DFT results

1. InVTiC in P-3m1, Zn substitutional on In, 1 in 8: DFT-PBEsol density of states within about 0.4 eV of the Fermi energy 0.501 states/eV per atom
2. MoFe4 in I4/mmm, (001) surface, 14.5 Å film: WC density of states within about 0.2 eV of the Fermi energy 1.011 states/eV per atom, DOS spin polarization near E_F -16.97 %, largest local spin magnetic moment μ_spin 3.160 Bohr magnetons
3. (100)-oriented ordered Ta0.5Nb0.5Se4 surface in P422, 11.8 Å film: DFT-PBEsol E_surf 0.17 J/m2
4. In5N2PAs2 in Cm, neutral As vacancy (site 1 of 2), 30-atom cell: DFT (LDA) density of states within about 0.4 eV of the Fermi energy 0.179 states/eV per atom